First-principles data

Formula & Symmetry & System & Method & Remark & Result & measured \\
\hline
In12Al4O24F & R-3, #148 & non-spin-polarized & r2SCAN+rVV10 & - & formation energy -2.2 eV per atom & - \\
KZnAs & P63/mmc & - & r2SCAN & - & electronic permittivity by r2SCAN 8.37 & - \\
ScFeB4 & Pbam & (041) surface, no spin & r2SCAN & - & surface energy 2.5 J/m² & - \\
ZnBeO2 & Pna21 & - & HSE06 with spin-orbit coupling where it matters, at 300 K & - & density-of-states mass of the electrons in HSE06 0.40 mₑ & - \\
InZr3N2(0001) & P63/mmc, #194 & - & r2SCAN & on the Zr side of (0001), next to Zr & barrier to splitting adsorbed NH3 in r2SCAN 0.23 eV; transition-state energy for splitting NH3 in r2SCAN -0.839 eV; energy of NH3's fragments side by side in r2SCAN -3.32 eV & - \\
Ca19In8N7 & Fm-3m, #225 & - & r2SCAN & - & formation energy -0.8 eV per atom & - \\
Ca2MnZrO6 & P21/c & ion: Cu, by: interstitial, directions: 1 & a search for hops corrected in HSE06 (with a learned potential, which alone relaxed some or all structures) & - & migration barrier for interstitial Cu along the easiest path, by HSE06 0.83 eV & - \\
BaAl11 & I41/amd & (312) surface & r2SCAN & - & surface energy 0.8 J/m² & - \\
Mg2CdZn2S5 & Cm & (100) surface & r2SCAN & - & surface energy 0.5 J/m² & - \\
Cr3C2 & Pnma & - & r2SCAN & - & largest atomic moment 1.64 μB; magnetisation 0.00 T; size of the spin polarisation at Fermi level 0.00 % & - \\
smithsonite (ZnCO3) & - & - & r2SCAN & - & formation energy -1.6 eV per atom & formation enthalpy -810.7 kJ/mol (298 K) \\
MgTeO4 & P21/c, #14 & - & r2SCAN & - & bulk modulus 148 GPa & - \\